First-principles data

* a free-standing (111) film of 3 cation layers cut from monoclinic (P21/c) Hf0.5Zr0.5O2, Hf and Zr in alternate planes, with 4 H2O taken up on each face per 49 Å² cell: PBEsol on r2SCAN+rVV10 geometries (remark: not checked against measurements; sensitive to the arrangement of H) magnitude of the difference between its faces' vacuum levels 0.11 eV
* amorphous In-Zn-O with In:Zn = 5:1, O atom (bonded to 3 In and 1 Zn; 3.58 Å from the defect) at interstitial H (charge -1; as a hydroxyl; nearest metals In at 2.4 Å, In at 2.7 Å, In at 2.7 Å, In at 2.7 Å and In at 2.8 Å): HSE06 on r2SCAN geometries (remark: such values missed their lab check; a learned potential made the glass; it may ionize in a larger cell; metals trap two of the electrons, and in HSE06 such forms are almost never as stable as charge +1) quadrupole coupling C_Q of ¹⁷O -2.87 MHz
* the reaction CH2NCC* → CH2* + CCN* on Ni/Si-terminated NiSi(111): RPBE//rev-vdW-DF2 (remark: not checked against measurements) reaction energy (each species adsorbed separately) -0.81 eV
* SiF₂I/RuSi(110) (CsCl-type, Ru/Si-terminated): rev-vdW-DF2 (remark: this method missed its lab check) formation energy (against HF(g), SiH4(g), HI(g) and H2(g)) -4.92 eV
* first transition state in the aqueous cleavage of the Si-H bond of SiH3-H by F⁻, 3 further explicit waters, etchant at 1 mol/L, associative path; at this point: Si-F forms: B3LYP-D4/C-PCM Si-H distance (bond to the leaving group) 1.480 Å, magnitude of the imaginary frequency 76 cm-1, Si-F distance (forming bond) 2.373 Å, angle between the forming bond and the bond to the leaving group 78 degrees
* amorphous form of Ga₂O₃, Ga atom (with a share of the trapped electrons; neighbours O at 1.95, 1.95, 2.04 and 2.05 Å; nearest metal Ga at 2.42 Å; 2.61 Å from the defect) at interstitial H (charge -1; as a hydroxyl; nearest metals Ga at 2.6 Å, Ga at 2.6 Å, Ga at 2.8 Å, Ga at 2.9 Å and Ga at 3.1 Å): HSE06 ΔSCF on r2SCAN geometries (remark: not checked against measurements; a learned potential made the glass; metals trap two of the electrons, and in HSE06 such forms are almost never as stable as charge +1; includes a lasting rearrangement of the glass; without the cell's charged background, about 0.2 eV higher per unit of positive charge) core-level Ga 2p binding-energy shift (relative to its element's mean in the defect-free film) -0.78 eV
* freestanding HfO₂ membrane with (-101) faces and 8 cation layers, derived from the monoclinic P21/c polymorph, adsorbate-free: r2SCAN+rVV10 (remark: not checked against measurements) mean cation Bader charge in cation layer 1 (counted from the surface, mean of both faces) 2.58 e, mean cation Bader charge in cation layer 2 (counted from the surface, mean of both faces) 2.65 e, mean cation Bader charge in cation layer 3 (counted from the surface, mean of both faces) 2.65 e, mean cation Bader charge in cation layer 4 (counted from the surface, mean of both faces) 2.65 e
* gaseous ZrCl(NH2)3, name: triamidochlorozirconium: ωB97M-V without VV10//ωB97X-D3(BJ) dipole moment 2.80 D
* aqueous cleavage of the Si-H bond of Si(OSiH3)3-H (a cluster model of silicon's native oxide) by acid hydrolysis with H3O⁺, 3 additional explicit water molecules, 1 M etchant, associative mechanism: ωB97M-V/SMD//B3LYP-D4 (remark: this method missed its lab check; probably too high, as the hydronium must stay beside the bond) Gibbs energy barrier at 25 °C (largest rise from the reactants or any minimum reached first) 141.2 kJ/mol, log10 of the Eyring rate per bond in s⁻¹ (25 °C, 1 mol/L of etchant) -11.9, log10 of the second-order Eyring rate constant per bond in L mol⁻¹ s⁻¹ (25 °C, dilute limit) -11.9
* Br adatom on Mo(110) precovered with 3.6 Br atoms per nm², simulation cell of 1.12 nm² in the surface plane: r2SCAN+rVV10//rev-vdW-DF2 (remark: the same calculation in rev-vdW-DF2 missed its lab check on clean surfaces) adsorption energy (negative if bound) -4.05 eV, change in adsorption energy from the clean surface (positive if weaker) 0.19 eV
* dissociative ionization of gaseous Co(SiCl₃)(CO)₃ to Co(CO)₃⁺ + SiCl₃ + 2e⁻ by electron impact: B2GP-PLYP-D3(BJ)//ωB97X-D3(BJ) (remark: not checked against measurements; the double hybrid and the other functionals disagree) thermochemical threshold energy at 0 K 10.93 eV
* HfCl4 adsorbed on β-Si3N4(0001) with 6.0 Si-H and 6.0 NH per nm², coverage 0.67 per nm², intact: RPBE-D3//r2SCAN+rVV10 (remark: not checked against measurements) adsorption energy (negative if bound) -0.67 eV
* an O vacancy near the interface of amorphous Al2O3 on amorphous In3GaZn2O8, 1.7 Å into the amorphous In3GaZn2O8 from interface 2, total charge +1, reaction: H in the O vacancy → the vacancy + H on a nearby anion: HISS (remark: one path at one site in one model; not checked against measurements) forward barrier 1.94 eV, reverse barrier 1.91 eV, reaction energy (final less initial state) 0.03 eV
* gas-phase reaction NbI4 → NbI3 + I: a collision-limit estimate on ωB97M-V//PBE0-D3(BJ) (remark: not checked against measurements; unsure, as CCSD(T) disagrees) log10 of an upper bound on the high-pressure rate constant in s⁻¹ (200 °C) -9.7, log10 of an upper bound on the high-pressure rate constant in s⁻¹ (300 °C) -4.9, log10 of an upper bound on the high-pressure rate constant in s⁻¹ (400 °C) -1.5
* reaction Ru(C2H5)Cp(CO)2* → Ru(C2H4)Cp(CO)2* + H* on Ru(0001) precovered with 5.0 C2H5 per nm², simulation cell of 1.59 nm² in the surface plane: RPBE//rev-vdW-DF2 (remark: the layer rearranges into a higher form than its reference, and a lower one may exist; the search may have missed a lower arrangement of the layer) energy of the transition state relative to the gas-phase reactant 4.06 eV
* fluorite-type CoSi2 in Fm-3m, Mg migration by the vacancy mechanism, path: the lowest for long-range travel, on Co's site, paired with a vacancy of Co: DFT (PBEsol) (remark: not checked against measurements) migration barrier 3.14 eV, migration volume (positive if pressure raises the barrier) 4.1 Å³, slope of the migration barrier with tensile biaxial strain in the (001) plane (minimum over orientations) -134 meV/%, slope of the migration barrier with tensile biaxial strain in the (001) plane (maximum over orientations) 21 meV/%, slope of the migration barrier with tensile strain under uniaxial stress along [100] (minimum over orientations) -49 meV/%, slope of the migration barrier with tensile strain under uniaxial stress along [100] (maximum over orientations) 48 meV/%
* amorphous form of InGaZnO₄, O atom (bonded to 1 In, 1 Ga and 1 Zn; 3.75 Å from the defect) at interstitial H (charge +1; as a hydroxyl; nearest metals Ga at 2.5 Å, Zn at 2.5 Å, Zn at 2.5 Å, Zn at 2.6 Å and Ga at 3.0 Å): r2SCAN meta-GGA (remark: not checked against measurements; a learned potential made the glass; without the cell's charged background, about 0.2 eV higher per unit of positive charge; with the core hole its sign may differ) initial-state O 1s binding-energy shift (relative to its element's mean in the defect-free film) -0.54 eV, initial-state O 1s binding-energy shift (relative to the same atom without the defect) 0.07 eV
* XeF₂ on the hydroxylated (001) facet of anatase-phase TiO₂ carrying 4.7 terminal OH groups per nm², intact molecule, surface coverage 0.78 nm^-2: r2SCAN+rVV10 (remark: the real surface's reconstruction is left out; at best metastable, as a reacted form is lower in r2SCAN+rVV10) net Bader charge on the adsorbate 0.01 e, vacuum level shift on adsorption -0.25 eV
* cubic CaF₂, P at the F position: G0W0@r2SCAN + r2SCAN relaxation energies (remark: an unsure finite-size correction; the host's gap may be too narrow; not converged with the cell's size; not checked against measurements) transition level above valence band (+4/+2) 5.12 eV
* amorphous mixed oxide of indium, gallium and zinc in the atomic proportions 5:1:6, O atom (neighbours Ga at 1.88 Å (which has 4 O), In at 2.11 Å (5 O), In at 2.25 Å (6 O); 3.24 Å from the defect) at an O vacancy holding one H (charge -1; as H on metal; the missing O was bonded to 2 In and 2 Zn; nearest metals Zn at 2.0 Å, Zn at 2.1 Å, In at 2.1 Å, In at 2.3 Å and In at 3.7 Å): LAK ΔSCF on r2SCAN geometries (remark: not checked against measurements; a learned potential made the glass; metals trap two of the electrons, and in HSE06 such forms are almost never as stable as charge +1; includes a lasting rearrangement of the glass; without the cell's charged background, about 0.2 eV higher per unit of positive charge) core-level O 1s binding-energy shift (relative to its element's mean in the defect-free film) -0.02 eV
* rutile SnO2 in P42/mnm, Ga on Sn's site, charge -1, no free-carrier scattering, 1e20 defects/cm³, averaged over directions: HSE06 (partly with r2SCAN force constants) + T-matrix and Boltzmann transport (remark: the same calculation in r2SCAN missed its lab check on dopants that give free carriers; the defect's scattering is probably a little low) lattice thermal conductivity at 300 K (free paths limited by boundaries to 20 nm) 11.7 W/(m K), lattice thermal conductivity at 300 K (free paths limited by boundaries to 100 nm) 22.2 W/(m K), lattice thermal conductivity at 300 K (free paths limited by boundaries to 1000 nm) 34.9 W/(m K)
* one Ti atom on free-standing monolayer GaS with one S vacancy in the upper face: RPBE on r2SCAN+rVV10 geometries (remark: the same calculation in r2SCAN+rVV10 missed its lab check; a lower state that displaces an atom of the sheet isn't counted) binding energy (at its deepest site, against the free atom, positive if bound) 3.95 eV, energy relative to an adatom on the pristine sheet (at its deepest site) -2.99 eV
* bilayer of WSSe (S-W-Se from the bottom) on MoSSe (S-Mo-Se from the bottom) sliding from AbA BcB to AbA CaC stacking, stacking written from the bottom layer up, anion sites capitalized, lattice mismatch fully accommodated by strain: r2SCAN+rVV10 (remark: not checked against measurements) switchable 2D polarization (half the magnitude of the change in the vertical dipole per area) 0.455 pC/m, interlayer binding energy (in AbA BcB stacking) 21.62 meV/Å², sliding barrier (out of AbA BcB stacking) 16.52 meV per unit cell, sliding barrier per area (out of AbA BcB stacking) 1.821 meV/Å², sliding barrier (out of AbA CaC stacking) 11.93 meV per unit cell, peak interlayer shear stress (out of AbA BcB stacking) 475 MPa
* Si(100)-(2×1):Cl with Cl–Si–Si–Cl dimers, O atom (in Cl2MoO2; bonded to Mo, and to Si of the surface) of reacted MoO2Cl2 (turned into Cl3MoO2 (with Cl from the slab, on Si)), at a coverage of 0.85/nm²: PBEsol ΔSCF on r2SCAN+rVV10 geometries (remark: not checked against measurements; other products may be lower; less sure, as electrons probably drifted into a level that the hole pulls down) core-level O 1s binding-energy shift (relative to O bonded to Mo in gaseous MoO2Cl2) -1.86 eV
* zinc-blende SiGe in F-43m, P on Si's site, an ordered alloy, charge +1: r2SCAN meta-GGA (remark: such values missed their lab check; metastable, as the same atoms form a lower defect; one k-point can split like atoms by about 0.3 eV; the frozen core may make Si's shifts 10 to 20% too large) initial-state Si 2p binding-energy shift from the perfect crystal (mean over 11 atoms 3.9 Å from the defect's centre) 0.29 eV
* YSi in Cmcm, off-stoichiometric, +0.2 at.% Y: r2SCAN + transition-state theory with r2SCAN vibrations (remark: this method missed its lab check on diffusion in compounds; a lower path may exist) Arrhenius activation energy at 300 °C of the net-transport (not tracer) diffusivity of whole formula units (along a) 4.54 eV, log10 of the net-transport (not tracer) diffusivity of whole formula units in cm²/s at 100 °C (along a) -62.4, log10 of the net-transport (not tracer) diffusivity of whole formula units in cm²/s at 300 °C (along a) -41.0, log10 of the net-transport (not tracer) diffusivity of whole formula units in cm²/s at 400 °C (along a) -35.1, prefactor of the net-transport (not tracer) diffusivity of whole formula units (along a) 0.08 cm²/s, activation volume of the net-transport (not tracer) diffusivity of whole formula units (along a) 1.40 atomic volumes
* CO adsorbed on bare W(110), coverage 0.88 per nm², intact: RPBE shortest bond from adsorbate C to surface W 2.01 Å
* YAG (Y3Al5O12) in Ia-3d, P on O's site: HSE06 hybrid DFT (remark: an unsure finite-size correction; the host's gap may be too narrow; not checked against measurements) transition level above valence band (+5/+3) 2.50 eV, transition level below conduction band (+5/+3) 3.79 eV
* Sn-doped antipolar o-ZrO₂ (Pbca) with Sn on 6.25% of cation sites and 3.12% of O sites vacant without charge compensation, fully relaxed, single Zr₃₀Sn₂O₆₂ SQS: DFT-LDA (remark: not checked against measurements) shortest edge of the pseudocubic cell 4.966 Å, middle edge of the pseudocubic cell 5.056 Å, longest edge of the pseudocubic cell 5.218 Å
* shorted MFM stack of RuAl(110)/o-Hf₀.₅Zr₀.₅O₂(001) (Pca21)/RuAl(110), 8 cation planes thick, ordered alloy, CsCl-type RuAl strained to fit the film, abrupt single-domain model, polarization counted from cubic fluorite, polarized from bottom to top, with one O vacancy in the outermost layer at the top interface, one per 79 Å², neutral cell: r2SCAN+rVV10 (remark: not checked against measurements) distance from the emptied site to the nearest Zr (after relaxation) 2.39 Å, distance from the emptied site to the nearest Ru (after relaxation) 2.42 Å, distance from the emptied site to the nearest O (after relaxation) 2.11 Å, distance from the emptied site to the nearest Hf (after relaxation) 2.16 Å, distance from the emptied site to the nearest Al (after relaxation) 1.74 Å
* heavily beryllium-doped GaN (P63mc, 6.25% of the gallium replaced, 2.7×10²¹ dopant atoms/cm³), non-SOC calculation, ordered array of neutral impurities, host at its undoped r2SCAN lattice constants: LAK on r2SCAN geometries (remark: not checked against measurements) shift of the valence band edge on doping (aligned at the host's cores) 0.149 eV, spectral weight kept by the valence band edge 92 %, share of the valence band edge on Be 0.9 %, shift of the conduction band edge on doping (aligned at the host's cores) 0.172 eV, spectral weight kept by the conduction band edge 99 %, share of the conduction band edge on Be 0.9 %
* gas-phase TS for protolytic formation of Ti(OOH)I₃ from TiI₄ and H₂O₂ with release of HI, via the spin-singlet route: ωB97X-D3(BJ) magnitude of the imaginary frequency 537 cm-1, I-H distance (additional bond between the two reactants) 2.31 Å, I-H Mayer bond order (additional bond between the two reactants) 0.23, total Hirshfeld charge on the first reactant's atoms -0.11 e